K<sub>2</sub>PdS (#63), neutral Va<sub>S</sub>
functional: r²SCAN
change of the net moment by a vacancy: 0.00 μB

Gd2Pd2O7 (P21), neutral O vacancy
functional: r²SCAN
change of the net moment by a vacancy: 0.00 μB

Na2Ag3MgTe4 (P-3m1), neutral Na vacancy
functional: r²SCAN
change of the net moment by a vacancy: 0.00 μB

mercury titanate (#167), neutral Va<sub>O</sub>
functional: r²SCAN
change of the net moment by a vacancy: 0.00 μB

MgIn<sub>10</sub>Se<sub>16</sub> (#115), neutral Va<sub>In</sub>
functional: r²SCAN+rVV10
change of the net moment by a vacancy: 1 μB

Hf<sub>3</sub>NiPt<sub>2</sub>Sn<sub>3</sub> (#44), neutral Va<sub>Ni</sub>
functional: r²SCAN
change of the net moment by a vacancy: 0.00 μB

Sr4Cd2As2Se3 (P63/mmc), neutral Se vacancy
functional: r²SCAN+rVV10
change of the net moment by a vacancy: 0.00 μB

Li7MgGa3Al4O15 (C2/m), neutral Ga vacancy
functional: r²SCAN
change of the net moment by a vacancy: 2.99 μB

SrIr<sub>2</sub>As<sub>2</sub> (#154), neutral Va<sub>Sr</sub>
functional: r²SCAN+rVV10
change of the net moment by a vacancy: 0.00 μB

Ba3CoO5 (P4/ncc), neutral O vacancy
functional: r²SCAN+rVV10
change of the net moment by a vacancy: 0.01 μB

LuInZr<sub>2</sub>N<sub>2</sub> (#194), neutral Va<sub>N</sub>
functional: r²SCAN
change of the net moment by a vacancy: 0.00 μB

Ba<sub>5</sub>Ag<sub>2</sub>As<sub>2</sub>S (#12), neutral Va<sub>Ag</sub>
functional: r²SCAN+rVV10
change of the net moment by a vacancy: 1 μB